L12 VRh3 | r²SCAN with the RPA's correction | mean formation energy of a set of vacancies (RPA-corrected): 2.73 eV
LaAuAl6 (space group P4/mmm) | r²SCAN with the RPA's correction | mean formation energy of a set of vacancies (RPA-corrected): 0.47 eV
Fe3Ni (space group Cmmm) | r²SCAN with the RPA's correction | mean formation energy of a set of vacancies (RPA-corrected): 1.64 eV
YNiSi2 (space group Cmcm) | r²SCAN with the RPA's correction | mean formation energy of a set of vacancies (RPA-corrected): 2.04 eV
Fe7Al (space group I4/mmm) | r²SCAN with the RPA's correction | mean formation energy of a set of vacancies (RPA-corrected): 1.87 eV
L21 Pd2TiIn | r²SCAN with the RPA's correction | mean formation energy of a set of vacancies (RPA-corrected): 1.31 eV
L12 YPt3 (space group Pm-3m) | r²SCAN with the RPA's correction | mean formation energy of a set of vacancies (RPA-corrected): 1.87 eV
TaCo (space group Pm-3m) | r²SCAN with the RPA's correction | mean formation energy of a set of vacancies (RPA-corrected): 2.24 eV